Computed values

## nitrided SiO2 on Si0.75Ge0.25(110) strained to Si, model's 20 Si atoms bonded to four Si in the Si0.75Ge0.25 in a stack
PBEsol on HSE06 geometries results
remark: atoms' shifts narrowly missed their lab check; one small model of the interface; the frozen core made Si's shifts 12% too large in test molecules
mean Si 2p chemical shift (initial state) from the average binding energy in the bulk-like Si0.75Ge0.25 region: -0.09 eV
minimum initial-state Si 2p core-level shift relative to the mean line inside the Si0.75Ge0.25: -0.36 eV
maximum initial-state Si 2p binding energy shift relative to the average line inside the Si0.75Ge0.25: 0.22 eV